DFT results

SCAN+rVV10 gives the (10-10) surface plane of Y3Rh2PdIn3 (space group P-62m) (6.5 Å slab) (remark: doubtful: it includes the strain energy of another functional's geometry) a surface energy of 1.55 J/m².
SevenNet-0 (machine-learned potential) predicts that the (110) surface plane of Zr4NO (space group I4_1md) (10.7 Å slab) has a surface energy of 1.83 J/m².
HSE06 gives the (100) surface plane of SrZnGa2Sn (space group Imm2) (4.5 Å slab) (remark: doubtful: it includes the strain energy of another functional's geometry) a surface energy of 0.63 J/m².
r2SCAN gives the (10-10) surface of Mg2Pd3Sn (space group P-3m1) (15.6 Å film) a surface energy of 1.18 J/m².
LAK predicts that the (11-20) surface plane of AlBN2 (space group R3m) (7.1 Å slab) (remark: doubtful: it includes the strain energy of another functional's geometry) has a surface energy of 1.38 J/m².
vdW-DF-C09 gives the (11-20) surface of Ta3WC3 (space group R3m) (4.6 Å film) (remark: doubtful: it includes the strain energy of another functional's geometry) a surface energy of 3.75 J/m².
HISS gives the (110) surface of Ti5Zn4Al (space group P4/mmm) (7.9 Å film) (remark: doubtful: it includes the strain energy of another functional's geometry) a surface energy of 1.73 J/m².
PET-OMat-S+D3(BJ) (machine-learned potential) predicts that the (100) surface plane of Ba2InO3Br (space group P4/nmm) (6.4 Å slab) has a surface energy of 0.85 J/m².